Computed values

With DD-RSH-CAM, we obtain for Mo-site C (C_{Mo}) in rhombohedral molybdenum(IV) sulfide a transition level above valence band (0/-1) of 0.42 eV, a transition level below conduction band (0/-1) of 0.96 eV, a transition level above valence band (-1/-2) of 0.96 eV and a transition level below conduction band (-1/-2) of 0.42 eV.

With r2SCAN, we obtain for Si-site P neighboring H at an interstitial site (P_{Si}–H_{i}) in beta-silicon nitride (in its lowest form at each charge) (remark: the pair may not be bound; not checked against measurements) a transition level above valence band (+2/0) of 1.63 eV, a pressure coefficient of the transition level's height above the valence band (+2/0) of 10 meV/GPa and a pressure coefficient of the transition level's depth below the conduction band (+2/0) of 5 meV/GPa.

Calculations on Te-site Mg (Mg_{Te}) in paratellurite (tellurium dioxide) with HSE06 (remark: the host's gap may be too narrow) yield a transition level above valence band (0/-2) of 1.09 eV and a transition level below conduction band (0/-2) of 3.11 eV.

With DD-r2SCAN, we obtain for H at an interstitial site (H_{i}) in monoclinic hafnium dioxide (P21/c, no. 14) (net spin 1 μB at charge 0 and 0 μB at charge -1) (remark: one charge is never the lowest (negative U)) a transition level above valence band (0/-1) of 3.20 eV and a transition level below conduction band (0/-1) of 3.38 eV.

With DD-RSH-CAM, we obtain for O-site As (As_{O}) in tetragonal zirconium oxide (remark: this method missed its lab check) a transition level above valence band (+1/-1) of 4.29 eV and a transition level below conduction band (+1/-1) of 2.37 eV.

Calculations on Si-site Pt (Pt_{Si}) in alpha-quartz silicon dioxide (net spin 1 μB at charge +1 and 2 μB at charge 0) with r2SCAN (remark: the spin is unsure; this method missed its lab check) yield a transition level above valence band (+1/0) of 0.84 eV and a transition level below conduction band (+1/0) of 5.76 eV.

Calculations on N-site O (O_{N}) in ordered In0.125Al0.875N (Cm, no. 8) (an ordered alloy, on the 4b site with 3 Al + 1 In neighbours at a mean 1.92 Å) with HSE06 (remark: a lower state may be missing; a charge may not be stable; the host's gap may be too narrow; this method missed its lab check) yield a transition level above valence band (+1/0) of 4.22 eV, a transition level below conduction band (+1/0) of 0.33 eV, a transition level above valence band (0/-1) of 4.28 eV and a transition level below conduction band (0/-1) of 0.27 eV.

Calculations on Al-site P (P_{Al}) in α-aluminium oxide (R-3c, no. 167) (net spin 1 μB at charge -1 and 0 μB at charge -2) with HSE06 yield a transition level above valence band (-1/-2) of 6.15 eV and a transition level below conduction band (-1/-2) of 1.97 eV.

With HSE06, we obtain for N on O's site in wurtzite ZnO (P63mc) (net spin 2 μB at charge +3 and 1 μB at charge +2) (remark: one charge is never the lowest (negative U)) a transition level above valence band (+3/+2) of 0.72 eV and a transition level below conduction band (+3/+2) of 1.82 eV.

With HSE06, we obtain for Fe at an interstitial site (Fe_{i}) in 4H-silicon carbide (remark: a lower state may be missing; less sure for a partly filled d or f shell; a charge may not be stable; the host's gap may be too narrow; this method missed its lab check) a transition level above valence band (-1/-2) of 2.88 eV and a transition level below conduction band (-1/-2) of 0.26 eV.

Calculations on B-site Sc (Sc_{B}) in h-boron nitride with HSE06 (remark: less sure for a partly filled d or f shell; the host's gap may be too narrow) yield a transition level above valence band (+1/0) of 0.36 eV, a transition level below conduction band (+1/0) of 5.15 eV, a transition level above valence band (0/-1) of 5.01 eV and a transition level below conduction band (0/-1) of 0.50 eV.

Calculations on an adatom of In on free-standing monolayer 2H-MoTe2 with r2SCAN+rVV10 (remark: such values missed their lab check) yield a transition level above valence band (+1/0) of 0.81 eV, a transition level below conduction band (+1/0) of 0.36 eV, a transition level relative to the vacuum level (+1/0) of -4.27 eV, a transition level above valence band (0/-1) of 1.40 eV, a transition level below conduction band (0/-1) of -0.22 eV and a transition level relative to the vacuum level (0/-1) of -3.68 eV.

Calculations on Pd at an interstitial site (Pd_{i}) in bixbyite yttrium(III) oxide with HSE06 (remark: a lower state may be missing; less sure for a partly filled d or f shell; the host's gap may be too narrow; this method missed its lab check) yield a transition level above valence band (+4/+3) of 0.75 eV, a transition level below conduction band (+4/+3) of 4.91 eV, a transition level above valence band (+3/+2) of 1.08 eV, a transition level below conduction band (+3/+2) of 4.58 eV, a transition level above valence band (+2/+1) of 2.03 eV and a transition level below conduction band (+2/+1) of 3.62 eV.

With DD-RSH-CAM, we obtain for interstitial Cr in B-Ta2O5 (C2/c) (remark: a lower state may be missing; less sure for a partly filled d or f shell; this method missed its lab check) a transition level above valence band (+3/0) of 4.93 eV and a transition level below conduction band (+3/0) of 0.72 eV.

With r2SCAN, we obtain for Hf-site Pt (Pt_{Hf}) in ordered Hf0.5Zr0.5O2 (Pc, no. 7) (net spin 1 μB at charge -3 and 0 μB at charge -4) (remark: it has rearranged away from the named sites; one charge is never the lowest (negative U); this method missed its lab check) a transition level above valence band (-3/-4) of 2.89 eV and a transition level below conduction band (-3/-4) of 1.57 eV.

With DD-r2SCAN, we obtain for interstitial H next to interstitial O in InGaZnO4 (P2/m) (with its cations ordered, in its lowest form at each charge) (remark: not checked against measurements) a transition level above valence band (+1/-1) of 2.47 eV, a pressure coefficient of the transition level's height above the valence band (+1/-1) of -8 meV/GPa and a pressure coefficient of the transition level's depth below the conduction band (+1/-1) of 31 meV/GPa.